Calculated properties

IrCo$_2$NiAl$_4$ (space group R$\bar{3}$m, No. 166)
functional: r²SCAN
formation energy from the elements: -0.71 eV per atom

SnMo$_3$S$_2$Se$_6$ (space group P3m1, No. 156)
functional: r2SCAN+D3(BJ)
formation energy from the elements: -0.57 eV per atom

HfMnPd6 (space group P4/mmm)
functional: GGA-PBEsol
formation energy from the elements: -0.56 eV per atom

Au$_7$Ag$_2$In$_2$ (space group C2/m, No. 12)
functional: r²SCAN
formation energy from the elements: -0.10 eV per atom

Au4Hg3 (space group Immm)
functional: GGA-PBEsol
formation energy from the elements: 0.04 eV per atom

BiMn$_2$F$_9$ (space group P$\bar{3}$m1, No. 164)
functional: GGA-PBEsol
formation energy from the elements: -2.39 eV per atom

Ag$_3$Cu$_7$ (space group C2/m, No. 12)
functional: GGA-PBEsol
formation energy from the elements: 0.09 eV per atom

ordered Ge$_{1.75}$Si$_{0.25}$C (space group P3m1, No. 156)
functional: GGA-PBEsol
formation energy from the elements: 0.57 eV per atom

CaZn (space group Pm$\bar{3}$m, No. 221)
functional: vdW-DF3-opt2
remark: doubtful: it includes the strain energy of another functional's geometry
formation energy from the elements: -0.29 eV per atom

MnFe$_3$PdCo$_5$ (space group Pmm2, No. 25)
functional: DFT-LDA
remark: doubtful: it includes the strain energy of another functional's geometry
formation energy from the elements: 0.08 eV per atom

CoAg3C6N6 (space group P-31m)
functional: revTPSS
remark: doubtful: it includes the strain energy of another functional's geometry
formation energy from the elements: 0.41 eV per atom

CsY2H7 (space group Cmmm)
functional: r²SCAN
formation energy from the elements: -0.50 eV per atom

Ga$_3$B$_4$As$_4$Sb$_3$ (space group R3m, No. 160)
functional: SG4
remark: doubtful: it includes the strain energy of another functional's geometry
formation energy from the elements: 0.20 eV per atom

Ni$_4$Ag$_5$Cu (space group P4/mmm, No. 123)
functional: GGA-PBEsol
formation energy from the elements: 0.25 eV per atom

Hf$_4$TiN$_4$ (space group I4/m, No. 87)
functional: BEEF-vdW
formation energy from the elements: -1.51 eV per atom

ZnSnO$_3$ (space group R32, No. 155)
functional: HSE
formation energy from the elements: -1.56 eV per atom

Cr$_5$Se$_4$ (space group I4/m, No. 87)
functional: GGA-PBEsol
formation energy from the elements: -0.27 eV per atom

Ca$_2$PdAu$_3$In$_2$ (space group P3m1, No. 156)
functional: optB88-vdW
remark: doubtful: it includes the strain energy of another functional's geometry
formation energy from the elements: -0.68 eV per atom

double perovskite MgLa$_2$GeO$_6$
functional: DFT-LDA
formation energy from the elements: -3.24 eV per atom

Zr$_4$N$_3$ (space group C2/m, No. 12)
functional: PET-MAD-S 1.6 (machine-learned potential)
formation energy from the elements: -1.76 eV per atom

Li$_2$TeS$_4$ (space group I$\bar{4}$2m, No. 121)
functional: vdW-DF2
formation energy from the elements: -0.61 eV per atom

ZnIrBr$_6$ (space group P3, No. 143)
functional: SG4
remark: doubtful: it includes the strain energy of another functional's geometry
formation energy from the elements: -0.43 eV per atom

BeCd3Te4 (space group P-4m2)
functional: GGA-PBEsol
formation energy from the elements: -0.33 eV per atom

Sc$_2$Se$_2$S (space group R3m, No. 160)
functional: r2SCAN+rVV10
formation energy from the elements: -2.00 eV per atom

Ru3Cu2Co2 (space group C2/m)
functional: DFT-LDA
remark: doubtful: it includes the strain energy of another functional's geometry
formation energy from the elements: 0.25 eV per atom

Cu$_6$NbVTe$_8$ (space group P$\bar{4}$m2, No. 115)
functional: r²SCAN
formation energy from the elements: -0.34 eV per atom

Fe$_{11}$Si (space group Cmmm, No. 65), FM ordering
functional: AM05
remark: doubtful: it includes the strain energy of another functional's geometry
formation energy from the elements: -0.14 eV per atom

InB$_2$Al$_2$P$_5$ (space group C222$_1$, No. 20)
functional: GGA-PBEsol
formation energy from the elements: -0.16 eV per atom

Mg$_2$FePtO$_6$ (space group R$\bar{3}$, No. 148)
functional: GGA-PBEsol
remark: doubtful
formation energy from the elements: -1.61 eV per atom

Ti$_2$ZrSeTe$_5$ (space group P3m1, No. 156)
functional: DFT-LDA
remark: doubtful: it includes the strain energy of another functional's geometry
formation energy from the elements: -0.84 eV per atom

TaSe5 (space group Cmcm)
functional: optB88-vdW
remark: doubtful: it includes the strain energy of another functional's geometry
formation energy from the elements: -0.37 eV per atom

Pt$_2$Se$_3$ (space group R$\bar{3}$m, No. 166)
functional: r2SCAN+rVV10
formation energy from the elements: -0.41 eV per atom